DFT results

When an S atom (bonded to 6 F) of intact adsorbed SF6 on bare monoclinic HfO2(-111) (coverage 0.76 per nm²) is calculated with r2SCAN+rVV10, the min. S-F bond distance is 1.56 angstrom, the longest S-F bond distance is 1.60 angstrom and the perpendicular height above the outermost heavy atom of the adsorbate-free substrate is 2.5 angstrom.